HSE06 ΔSCF on r2SCAN geometries gives an O atom (of a hydroxyl; neighbours Zn at 2.08 Å (which has 4 O), In at 2.15 Å (6 O), In at 2.32 Å (6 O); H at 0.999 Å; 1.0 Å from the defect) at interstitial H (charge +1; as a hydroxyl; nearest metals In at 2.5 Å, Zn at 2.5 Å, Zn at 2.8 Å, In at 2.9 Å and In at 3.0 Å) in amorphous mixed oxide of indium, gallium and zinc in the atomic proportions 3:2:1 (remark: a learned potential made the glass; without the cell's charged background, about 0.2 eV higher per unit of positive charge) an O 1s BE shift vs. mean O BE of the defect-free film of 1.33 eV.

r2SCAN ΔSCF gives a nearest-neighbor Zn_Ga–S_O pair in β-Ga2O3 in No. 12 (charge +1, on the O site with 3 Ga at 1.84 to 1.94 Å and the Ga site with 6 O at 1.94 to 2.07 Å, atom: O with 1 S at 1.71 Å and 2 Ga at 1.96 to 2.18 Å, 1.7 Å from the defect) (remark: such values missed their lab check) a ΔE_B(O 1s) relative to the same site in the perfect lattice of 2.06 eV, an O 1s core-level shift with respect to the site-averaged pristine bulk value of 1.84 eV, an initial-state component of the oxygen 1s XPS chemical shift, referenced to the same crystallographic site in the defect-free host of 2.41 eV and a final-state relaxation contribution to the O 1s BE shift from the perfect-lattice value at the same site of -0.35 eV.

HSE06 ΔSCF on r2SCAN+rVV10 geometries gives an O atom (in C9H21O3Ti; bonded to C and Ti; one of 3 alike) of the adsorbed product of the step O-H* + Ti(OiPr)4 → O-Ti(OiPr)3* + iPrOH on OH/H-terminated Ge(100)-(2×1) (one of each per dimer, all OH on the same side of the dimer row) (coverage 0.78 per nm²) (remark: not checked against measurements; the product may have lower forms) a ΔBE of O 1s with respect to O bonded to C and Ti in isolated gas-phase titanium tetraisopropoxide of -0.49 eV.

HSE06 ΔSCF on r2SCAN geometries predicts that a nearest-neighbor F_i–Nb_Zr pair in monoclinic ZrO2 in No. 14 (charge 0, atom: O with 1 Nb at 1.92 Å and 2 Zr at 2.16 to 2.24 Å, 1.9 Å from the defect) (remark: such values missed their lab check) has a ΔE_B(O 1s) relative to the same site in the perfect lattice of 0.56 eV and an O 1s core-level shift with respect to the site-averaged pristine bulk value of 0.31 eV.

r2SCAN ΔSCF gives an O atom (of a hydroxyl; neighbours Ga at 1.86 Å (which has 4 O), In at 2.32 Å (4 O); H at 0.989 Å; 0.99 Å from the defect) at interstitial H (charge -1; as a hydroxyl; nearest metals Ga at 2.4 Å, In at 2.6 Å, Ga at 2.7 Å, Ga at 2.9 Å and Ga at 2.9 Å) in indium gallium oxide (amorphous, 1 In per 5 Ga) (remark: a learned potential made the glass; metals trap two of the electrons, and in HSE06 such forms are almost never as stable as charge +1; without the cell's charged background, about 0.2 eV higher per unit of positive charge) an O 1s BE shift vs. mean O BE of the defect-free film of 0.89 eV.

LAK ΔSCF on r2SCAN geometries gives an O atom (of a hydroxyl; neighbours Zn at 1.93 Å (which has 6 O), Zn at 2.02 Å (5 O); H at 0.967 Å; 0.97 Å from the defect) at interstitial H (charge -1; as a hydroxyl; nearest metals Zn at 2.3 Å, Zn at 2.4 Å, Zn at 2.6 Å, Ga at 2.8 Å and Ga at 3.5 Å) in amorphous In-Ga-Zn oxide (In:Ga:Zn = 1:2:1) (remark: a learned potential made the glass; metals trap two of the electrons, and in HSE06 such forms are almost never as stable as charge +1; includes a lasting rearrangement of the glass; without the cell's charged background, about 0.2 eV higher per unit of positive charge) an O 1s BE shift vs. mean O BE of the defect-free film of 0.93 eV.

PBEsol ΔSCF on r2SCAN geometries predicts that a nearest-neighbor H_i–O_N pair in h-BN (at the measured lattice, charge 0, atom: O with 3 B at 1.43 to 1.72 Å, part of the defect) (remark: such values missed their lab check) has a ΔE_B(O 1s) relative to O_N (q = +1) of -2.42 eV.

HSE06 ΔSCF gives an O atom (bonded to 2 Si at 1.61 to 1.63 Å with an angle of 140°; 1.6 Å from the defect's centre; 2.9 Å into the amorphous SiO2 from the interface) at a Si dangling bond (backed by three O) (charge 0; spin moment 1 μB; 3.3 Å into the amorphous SiO2 from the interface) in a stack of SiO2/Si(001) under 1.5% biaxial compressive strain (remark: atoms' shifts narrowly missed their lab check; one small model of the interface; the mean of any spin-split line) an O 1s BE shift (reference: mean peak position inside the amorphous SiO2, defect absent) of -0.39 eV.

r2SCAN ΔSCF on r2SCAN+rVV10 geometries predicts that an O atom (in C5H8InO3; bonded to C and In; one of 2 alike) of the adsorbed product of the step O-In(acac)2* + H2O → O-In(OH)(acac)* + Hacac (earlier: In(acac)3 binds at O-H and loses acac as Hacac) on amorphous InGaZnO4 with 6.9 OH per nm² (coverage 0.86 per nm²) (remark: not checked against measurements; one small patch, and a learned potential made the glass; the surface is metastable, as it has a lower form; the product may have lower forms) has a core-level O 1s binding-energy shift (relative to O bonded to C and In in gaseous In(acac)3) of -0.54 eV and an initial-state part of the O 1s shift (relative to O bonded to C and In in gaseous In(acac)3) of 0.39 eV.

HSE06 ΔSCF on r2SCAN geometries predicts that an O atom (neighbours Zn at 1.92 Å (which has 4 O), Zn at 2.01 Å (5 O), In at 2.03 Å (6 O), In at 2.54 Å (5 O)) in amorphous mixed oxide of indium, gallium and zinc in the atomic proportions 2:1:3 (defect-free, quenched sample 4) (remark: not checked against measurements; a learned potential made the glass) has an O 1s BE shift vs. mean O BE of the defect-free film of -0.36 eV.

PBEsol ΔSCF on r2SCAN+rVV10 geometries gives an O atom (in CH3O; bonded to C, and to Ti of the surface) of reacted SiMe3(OMe) (split into C3H9Si (on Si and Ti) and CH3O (on Ti)) on clean (001) face of TiSi2 in the C54 structure (coverage 0.64 per nm²) (remark: not checked against measurements; the thin slab distorts; the surface is metastable, as it has a lower form; other products may be lower) a core-level O 1s binding-energy shift (relative to O bonded to C and Si in gaseous SiMe3(OMe), after adding the adsorbate-free surface's work function) of -2.59 eV.

HSE06 ΔSCF on r2SCAN geometries predicts that an O atom (of a hydroxyl; neighbours Ga at 1.97 Å (which has 4 O), In at 2.21 Å (6 O), In at 2.42 Å (6 O); H at 0.995 Å; 1.0 Å from the defect) at interstitial H (charge +1; as a hydroxyl; nearest metals Ga at 2.3 Å, In at 2.6 Å, In at 2.6 Å, Ga at 2.7 Å and Ga at 2.7 Å) in indium gallium oxide (amorphous, 1 In per 2 Ga) (remark: a learned potential made the glass; without the cell's charged background, about 0.2 eV higher per unit of positive charge) has an O 1s BE shift vs. mean O BE of the defect-free film of 1.26 eV.